Crystal & Case & Method & Remark & Result \\
\hline
vacancy-compensated Ho-doped Pca2₁ HfO2, Ho on 12.5% of cation sites and vacancies on 3.12% of O sites & relaxed lattice parameters and positions (zero stress), one Hf28Ho4O62 SQS, no configurational averaging & DFT-LDA & - & mean static k value at fixed strain 22.6; static relative permittivity εr along the long axis a at constant strain 19.7; static relative permittivity εr along the b axis at constant strain 23.0; clamped static relative permittivity along the polar axis c 25.2 \\
Gd-doped m-ZrO2 (P21/c), 12.5 cat% Gd, with 3.12% compensating O vacancies & film constrained in plane to the (001) net of the polar phase, biaxially strained by +2%, own lowest-energy orientation, alloy modeled by one Zr28Gd4O62 SQS & r2SCAN+rVV10 & not checked against measurements & mean static k value at fixed strain 19.7; clamped out-of-plane static permittivity, with the long and twofold axes both in the film plane 21.9; tr(ε∞)/3 4.73; lowest principal low-frequency permittivity at constant strain, electronic plus ionic 17.1; intermediate principal component of the static permittivity tensor (clamped) 20.1; highest principal static relative permittivity at constant strain 21.9 \\
vacancy-compensated Ca-doped Pca2₁ ZrO2, Ca on 6.25% of cation sites and vacancies on 3.12% of O sites & film orientation (111), 0% biaxial strain, Zr30Ca2O62 simulation cell, one quasi-random structure & r2SCAN meta-GGA & not checked against measurements; the polar phase is strongly distorted & mean static k value at fixed strain 32.5; out-of-plane static relative permittivity of the film, strain-clamped 33.9; tr(ε∞)/3 4.90; static relative permittivity εr along the long axis a at constant strain 23.7; static relative permittivity εr along the b axis at constant strain 31.5; clamped static relative permittivity along the polar axis c 42.2 \\
tetragonal P42/nmc phase of Hf0.5Zr0.5O2 with Al (3.12% of cation sites) and Gd (3.12% of cation sites), charge-balanced by vacancies on 1.56% of the O sublattice & relaxed lattice parameters and positions (zero stress), one Hf15Zr15AlGdO63 SQS, no configurational averaging & r2SCAN+rVV10 & this method missed its lab check; functionals disagree widely & mean static k value at fixed strain 46.0; lowest principal low-frequency permittivity at constant strain, electronic plus ionic 19.1; intermediate principal component of the static permittivity tensor (clamped) 41.1; highest principal static relative permittivity at constant strain 77.7 \\
polar orthorhombic (Pca21) Hf0.5Zr0.5O2 with Si on 3.12% of the cation sites and Ce on 3.12% of the cation sites & stress-free, one quasi-random Hf15Zr15SiCeO64 cell & DFT-LDA & - & mean static k value at fixed strain 23.4; static relative permittivity εr along the long axis a at constant strain 20.6; static relative permittivity εr along the b axis at constant strain 25.0; clamped static relative permittivity along the polar axis c 24.5 \\
monoclinic (P21/c) Hf0.5Zr0.5O2 with La on 12.5% of the cation sites, Ti on 6.25% of the cation sites and compensating vacancies on 3.12% of the O sites & stress-free, one quasi-random Hf13Zr13La4Ti2O62 cell & HSE06 hybrid DFT & - & mean static k value at fixed strain 21.5; lowest principal low-frequency permittivity at constant strain, electronic plus ionic 18.0; intermediate principal component of the static permittivity tensor (clamped) 22.9; highest principal static relative permittivity at constant strain 23.8 \\
tetragonal (P42/nmc) Hf0.5Zr0.5O2 with Gd on 6.25% of the cation sites, Ge on 3.12% of the cation sites and compensating vacancies on 1.56% of the O sites & stress-free, one quasi-random Zr15Hf14Gd2GeO63 cell & DFT-LDA & the same calculation in r2SCAN+rVV10 missed its lab check & mean static k value at fixed strain 33.5; lowest principal low-frequency permittivity at constant strain, electronic plus ionic 22.7; intermediate principal component of the static permittivity tensor (clamped) 36.4; highest principal static relative permittivity at constant strain 41.5 \\
(Ga, Mo) co-doped rutile TiO2 with 2 Ga and 1 Mo on Ti sites in 16 formula units & most stable arrangement identified, unstressed, Cm (No. 8), ideal rutile frame with a ≤ b, mechanically clamped monodomain at 0 K & GGA-PBEsol & the same calculation in r2SCAN+rVV10 missed its lab check; functionals disagree on whether it's polar; the cell is polar, so this may be a frozen ferroelectric's response; undoped rutile TiO2 comes out much too soft & mean static relative permittivity 332; zero-frequency relative permittivity along a 318; zero-frequency dielectric constant for E ∥ b 318; static dielectric tensor component εcc 360 \\
tetragonal P42/nmc ZrO2 with Y substituting 6.25% of the cation sites and Cl substituting 3.12% of the anion sites & relaxed lattice parameters and positions (zero stress), one Zr30Y2O62Cl2 SQS, no configurational averaging & HSE06 hybrid DFT & the same calculation in r2SCAN+rVV10 missed its lab check; the tetragonal cell is distorted, and is tetragonal only on average; linear only in small fields & mean static k value at fixed strain 39.6; lowest principal low-frequency permittivity at constant strain, electronic plus ionic 20.9; intermediate principal component of the static permittivity tensor (clamped) 45.4; highest principal static relative permittivity at constant strain 52.4 \\
periodic anatase TiO2/GeO2 (100) heterostructure & 2 and 2 cation planes in turn, stress-free, space group Pmna, the ideal anatase cell's axes, single domain at 0 K and fixed strain & GGA-PBEsol & the same calculation in r2SCAN+rVV10 missed its lab check & mean static relative permittivity 23.5; ε⊥(ω = 0) normal to the layers 22.0; zero-frequency relative permittivity along a 22.0; zero-frequency dielectric constant for E ∥ b 30.0; static dielectric tensor component εcc 18.6 \\
SrZrO3/BaZrO3 superlattice (perovskite structure, (111) orientation) & 1 and 1 cation planes in turn, stress-free, space group Pmn21, pseudocubic axes a ≤ b ≤ c, single domain at 0 K and fixed strain & r2SCAN+rVV10 with PBEsol's Born charges and ε∞ & not checked against measurements; the cell is polar, so this may be a frozen ferroelectric's response & mean static relative permittivity 39.6; ε⊥(ω = 0) normal to the layers 43.3; zero-frequency relative permittivity along a 39.1; zero-frequency dielectric constant for E ∥ b 39.9; static dielectric tensor component εcc 39.9 \\
BaTiO3/BaSnO3 superlattice (perovskite structure, (111) orientation) & alternating 3 and 1 cation layers, zero stress, C2, pseudocubic a ≤ b ≤ c, monodomain at 0 K, clamped & r2SCAN+rVV10 with PBEsol's Born charges and ε∞ & this method missed its lab check; a very soft mode makes the permittivity uncertain normal to the layers; functionals disagree on whether it's polar; the cell is polar, so this may be a frozen ferroelectric's response & mean static relative permittivity 281; ε⊥(ω = 0) normal to the layers 116; zero-frequency relative permittivity along a 660; zero-frequency dielectric constant for E ∥ b 90.0; static dielectric tensor component εcc 90.0 \\